Calculated properties

Within HISS, Ru1 Te3 V1 (#148) is found to have a calculated band gap of 0.0 eV.

Within PBEsol, the (010) face of Al2 La3 Sn2 (#71) (slab thickness = 11.4 Å) is found to have a surface energy of 1.2 J m⁻².

Within vdW-DF, Mg2CdAg3Cu2 (C222) (remark: doubtful: it includes the strain energy of another functional's geometry) is found to have an enthalpy of mixing ΔH_mix from the I4/mmm end members MgAg2Cu and MgCd2Cu of -10.52 meV/atom.

ordered Cd0.8Zn0.2Se0.4Te0.6 (#44) was studied in PBEsol (remark: without LO-TO splitting), where its ω_max(Γ) equals 187 cm-1.

The (100) face of Al2 B2 Mn3 (#65) (slab thickness = 5.7 Å) was studied in HSE06 (remark: doubtful: the cells may differ in a second way, such as a distortion that only some of them made, so their differences needn't come from the stated change), where its net magnetization equals 1.1 μB/atom.

Within PBEsol, the (11-20) face of Ni1 Si2 Sr1 (#160) (slab thickness = 7.8 Å) is found to have a calculated band gap of 0.0 eV.

Pt4AgCu5 (P4/mmm) was studied in r2SCAN, where its electronic density of states near the Fermi level (within about 0.2 eV) equals 0.608 states/eV per atom.

Vanadium replacing Si (site 1 of 3) in C5 Ge1 Si5 Sn1 (#143) (sublattice concentration 1/15) was studied in DD-r2SCANH, where its calculated max. energy gap near E_F equals 1.779 eV, its calculated HOMO-LUMO gap equals 1.779 eV, its cell spin magnetic moment equals 1 μ_B and its maximum local spin moment equals 0.909 μ_B.

Ga4 La1 Ti2 (#139) was studied in HISS, where its calculated band gap equals 0.0 eV.

The (010) face of C2 O1 Ti3 (#12) (slab thickness = 4.5 Å) was studied in LDA, where its electronic density of states near the Fermi level (within about 0.2 eV) equals 0.346 states/eV per atom.

As_P (next to 3 B and 1 Ga) in B2 Ga1 P2 Sb1 (#156) (sublattice concentration 1/8) was studied in PET-OMat-S (machine-learned potential), where its energy of substitution equals 0.1 eV.

The (100) surface of Rb2RuCl4Br2 (I4/mmm) (7.1 Å film) was studied in PBEsol, where its electron work function equals 5.8 eV.

Cd_Cu in Co1 Cu1 Pt1 Ti1 (#47) (sublattice concentration 1/8) was studied in HSE06, where its electronic density of states near the Fermi level (within about 0.4 eV) equals 0.317 states/eV per atom.

Br6 Hf1 V1 (#162) was studied in r2SCAN0, where its calculated max. energy gap near E_F equals 3.495 eV, its calculated HOMO-LUMO gap equals 3.495 eV and its maximum local spin moment equals 2.625 μ_B.

The (11-20) surface of InSiO3 (P-31m) (9.5 Å film) was studied in PBEsol, where its surface energy equals 1.0 J m⁻².

A 2D sheet of Mn1 Sb1 Te1 (#156) (2L) was studied in LDA, where its electronic density of states near the Fermi level (within about 0.2 eV) equals 0.612 states/eV per atom, its degree of spin polarisation around E_F equals -6.36 % and its maximum local spin moment equals 2.914 μ_B.

Mg_Sb in Sb2 Se2 Te1 (#166) (sublattice concentration 1/14) was studied in OFR2 (remark: doubtful: it includes the strain energy of another functional's geometry), where its energy of substitution equals -1.7 eV.

Within r2SCAN+D3(BJ)+SOC, Hg2 In1 Rb1 Te4 (#23) (remark: doubtful) is found to have a directionally averaged hole effective mass (harmonic mean) of 0.780 mₑ.

Within HSE06, the (10-10) face of As2 In2 Mg1 (#194) (slab thickness = 10.5 Å) (remark: doubtful) is found to have an electronic density of states near the Fermi level (within about 0.2 eV) of 0.496 states/eV per atom.

The (101) face of Mg2 Pd1 (#140) (slab thickness = 4.2 Å) was studied in HSE06 (remark: doubtful: it includes the strain energy of another functional's geometry), where its surface energy equals 1.0 J m⁻².

Within optB88-vdW, V_In^{0} (site 3 of 5) in ordered InP0.5As0.5 (#25) (periodic cell with 32 atoms) is found to have a calculated HOMO-LUMO gap of 0.000 eV.

The (100) face of Mg2 Pt1 Si1 Sr1 (#107) (slab thickness = 6.6 Å) was studied in r2SCAN+D3(BJ), where its electron work function equals 3.5 eV.

C4 Ce2 F1 Li3 O12 (#194) was studied in MGGAC, where its maximum local spin moment equals 1.021 μ_B.

Se_Te^{0} (site 1 of 2) in ordered WSe1.5Te0.5 (#156) (periodic cell with 36 atoms) was studied in rev-vdW-DF2, where its calculated max. energy gap near E_F equals 0.695 eV and its calculated HOMO-LUMO gap equals 0.695 eV.

Br6 Mg2 V1 (#12) was studied in PET-OMat-S+D3(BJ) (machine-learned potential) (remark: without LO-TO splitting), where its ω_max(Γ) equals 292 cm-1.

Re_Mo in Mo2 S8 Ta1 Ti1 (#187) (sublattice concentration 1/6) was studied in EV93, where its electronic density of states near the Fermi level (within about 0.4 eV) equals 0.435 states/eV per atom and its maximum local spin moment equals 0.005 μ_B.

A thin (100)-oriented layer of Cr4 Ru1 (~10 Å thick ({210} of the parent cubic lattice), outermost Cr replaced by Ta) was studied in BEEF-vdW (remark: doubtful), where its electron work function equals 4.2 eV.

Within r2SCAN, the (11-20) face of Ge1 In1 N2 Ti4 (#187) (slab thickness = 7.6 Å) is found to have a surface energy of 1.9 J m⁻².

A neutral V vacancy in VMoMn4 (F-43m) (24-atom cell) was studied in r2SCAN, where its mean outward displacement of first-shell atoms from the defect site equals -0.034 Å and its greatest distance moved by any host atom equals 0.083 Å.

A thin (10-10)-oriented layer of As2 Ba3 Bi1 Na3 (≈7-Å-thick layer with the outermost Ba substituted by Sr, indices in the ordered crystal's lattice basis) was studied in HISS, where its calculated band gap equals 0.6 eV.

The (11-20) surface of Co2Cu5 (R-3m) (6.2 Å film) was studied in LDA, where its net magnetization equals 0.5 μB/atom.

ScNb2O6 (P21/c) was studied in PBEsol, where its calculated band gap equals 0.0 eV.